{"compound": "Zr2Nb3N5", "space_group": "R-3m", "system": "at 20 GPa", "method": "PBEsol", "average DOS within approximately ±0.2 eV of the Fermi level [states/eV per atom]": 0.382}
{"compound": "GaBAsSb", "space_group": "R3m", "method": "revPBE", "average DOS within approximately ±0.2 eV of the Fermi level [states/eV per atom]": 0.363, "average electron speed at the Fermi level [10⁵ m/s]": 8.731}
{"compound": "yttrium hexaboride", "space_group": "Pm-3m", "method": "r2SCAN", "average DOS within approximately ±0.2 eV of the Fermi level [states/eV per atom]": 0.116}
{"compound": "CoNiSi2", "space_group": "Pmn21", "method": "PBEsol", "average DOS within approximately ±0.2 eV of the Fermi level [states/eV per atom]": 0.356}
{"compound": "TiTaSi2", "space_group": "Pmm2", "method": "r2SCAN", "average DOS within approximately ±0.2 eV of the Fermi level [states/eV per atom]": 0.507}
{"compound": "niobium(IV) selenide", "system": "free-standing 2D crystal", "method": "PBE", "average DOS within approximately ±0.2 eV of the Fermi level [states/eV per atom]": 0.872}
{"compound": "PtHgSb3", "space_group": "I4mm", "method": "LDA", "average DOS within approximately ±0.2 eV of the Fermi level [states/eV per atom]": 0.540}
{"compound": "Pb3Hg2Te5", "space_group": "C2/m", "system": "-2.4% biaxial strain in the (100) plane", "method": "PBEsol", "average DOS within approximately ±0.2 eV of the Fermi level [states/eV per atom]": 0.322, "E(ε) − E(0) [meV atom⁻¹]": 6.339, "average in-plane stress (tensile positive) [GPa]": -1.414}
{"compound": "orthorhombic nickel monosilicide", "space_group": "Pnma", "system": "-0.5% uniaxial strain along [010]", "method": "PBE", "average DOS within approximately ±0.2 eV of the Fermi level [states/eV per atom]": 0.258, "E(ε) − E(0) [meV atom⁻¹]": 0.087, "uniaxial normal stress (compression negative) [GPa]": -0.472}
{"compound": "LuTaS2Se2", "system": "sheet, +0.5% biaxial strain in its plane", "method": "rSCAN", "average DOS within approximately ±0.2 eV of the Fermi level [states/eV per atom]": 0.088}
{"compound": "SnSi2Ge3", "space_group": "P3m1", "system": "+1% biaxial strain in the (0001) plane", "method": "PBEsol", "average DOS within approximately ±0.2 eV of the Fermi level [states/eV per atom]": 0.044, "E(ε) − E(0) [meV atom⁻¹]": 2.116, "average in-plane stress (tensile positive) [GPa]": 1.502}
{"compound": "TiMoCo6", "space_group": "P-6m2", "method": "LDA", "average DOS within approximately ±0.2 eV of the Fermi level [states/eV per atom]": 1.032}
{"compound": "WNb", "space_group": "Pm-3m", "system": "at 16 GPa", "method": "PBEsol", "average DOS within approximately ±0.2 eV of the Fermi level [states/eV per atom]": 0.498, "average electron speed at the Fermi level [10⁵ m/s]": 9.438}
{"compound": "ZrSnTe4", "system": "free-standing 2D crystal, -2% biaxial strain in its plane", "method": "PBE", "remark": "doubtful", "average DOS within approximately ±0.2 eV of the Fermi level [states/eV per atom]": 0.348}
{"compound": "Fe4ZnB4Si", "space_group": "Cmmm", "system": "spins ferromagnetic", "method": "PBEsol", "average DOS within approximately ±0.2 eV of the Fermi level [states/eV per atom]": 0.497, "near-EF spin polarization [%]": 0.17, "max. atomic spin moment ms [μ_B]": 1.194}
{"compound": "CsCl-type LaMg", "method": "PBEsol", "average DOS within approximately ±0.2 eV of the Fermi level [states/eV per atom]": 0.982, "average electron speed at the Fermi level [10⁵ m/s]": 3.739}
{"compound": "Sc4C2Ge", "space_group": "R3m", "system": "on the lattice of In4C2Ge", "method": "r2SCAN+rVV10", "average DOS within approximately ±0.2 eV of the Fermi level [states/eV per atom]": 0.730}
{"compound": "TaW3Mo2", "space_group": "Cm", "system": "-1% uniaxial strain along [010]", "method": "r2SCAN", "average DOS within approximately ±0.2 eV of the Fermi level [states/eV per atom]": 0.378, "E(ε) − E(0) [meV atom⁻¹]": 1.849, "uniaxial normal stress (compression negative) [GPa]": -3.533}
{"compound": "Ir3Pb", "space_group": "Pm-3m", "method": "AM05", "average DOS within approximately ±0.2 eV of the Fermi level [states/eV per atom]": 1.283}
{"compound": "Pt6Ge2Si", "space_group": "P-6", "method": "PBEsol", "average DOS within approximately ±0.2 eV of the Fermi level [states/eV per atom]": 0.200}
{"compound": "BiFeSe3", "space_group": "R3m", "method": "PBEsol", "average DOS within approximately ±0.2 eV of the Fermi level [states/eV per atom]": 0.817, "near-EF spin polarization [%]": -47.98, "max. atomic spin moment ms [μ_B]": 2.392}
{"compound": "In", "space_group": "Pm-3m", "method": "PBEsol", "average DOS within approximately ±0.2 eV of the Fermi level [states/eV per atom]": 0.534, "average electron speed at the Fermi level [10⁵ m/s]": 13.46, "stiffness matrix element C11 [GPa]": 91.23, "stiffness matrix element C12 [GPa]": 13.23, "stiffness matrix element C44 [GPa]": -6.29}
{"compound": "In2TeS", "space_group": "R-3m", "system": "at 0.5 GPa", "method": "PBEsol+D3(BJ)", "average DOS within approximately ±0.2 eV of the Fermi level [states/eV per atom]": 0.465, "average electron speed at the Fermi level [10⁵ m/s]": 7.585}
{"compound": "Ru2PtAgAl", "space_group": "I4mm", "system": "on the lattice of Ru2PtCuAl", "method": "PBE", "average DOS within approximately ±0.2 eV of the Fermi level [states/eV per atom]": 0.944}
{"compound": "TaWC2", "space_group": "C2/m", "method": "WC", "average DOS within approximately ±0.2 eV of the Fermi level [states/eV per atom]": 0.345}
{"compound": "WRuN2", "space_group": "P63/mmc", "method": "PBEsol", "average DOS within approximately ±0.2 eV of the Fermi level [states/eV per atom]": 0.715}
{"compound": "ZrTiN2", "space_group": "P4/mmm", "method": "PBEsol", "average DOS within approximately ±0.2 eV of the Fermi level [states/eV per atom]": 0.410, "average electron speed at the Fermi level [10⁵ m/s]": 7.364}
{"compound": "MgAg2In", "space_group": "Fm-3m", "method": "vdW-DF-C09", "average DOS within approximately ±0.2 eV of the Fermi level [states/eV per atom]": 0.201, "average electron speed at the Fermi level [10⁵ m/s]": 14.53}
{"compound": "W2NiAl5", "space_group": "P4/mmm", "method": "LDA", "average DOS within approximately ±0.2 eV of the Fermi level [states/eV per atom]": 0.576, "max. atomic spin moment ms [μ_B]": 0.000}
{"compound": "L10 MnGa", "space_group": "P4/mmm", "system": "at 9 GPa", "method": "AM05", "average DOS within approximately ±0.2 eV of the Fermi level [states/eV per atom]": 0.476, "average electron speed at the Fermi level [10⁵ m/s]": 5.111, "near-EF spin polarization [%]": -27.11, "max. atomic spin moment ms [μ_B]": 2.410}
{"compound": "Hf2W", "space_group": "Cmmm", "system": "+2.4% uniaxial strain along [010]", "method": "PBE", "average DOS within approximately ±0.2 eV of the Fermi level [states/eV per atom]": 1.344}
{"compound": "Fe2PtCo", "space_group": "Pmmm", "method": "PBEsol", "average DOS within approximately ±0.2 eV of the Fermi level [states/eV per atom]": 1.018, "average electron speed at the Fermi level [10⁵ m/s]": 3.084, "near-EF spin polarization [%]": -61.43, "max. atomic spin moment ms [μ_B]": 2.713}